{"compound": "zincblende magnesium monosulfide", "method": "ensemble Monte Carlo (on r²SCAN's valleys corrected by HSE06)", "drift velocity of electrons in an electric field of 100 kV/cm [10⁷ cm/s]": 1.33}
{"compound": "InKP2", "space_group": "P21, No. 4", "method": "ensemble Monte Carlo (on r²SCAN's valleys corrected by HSE06)", "remark": "with couplings borrowed from higher states", "drift velocity of electrons in an electric field of 100 kV/cm [10⁷ cm/s]": 0.61}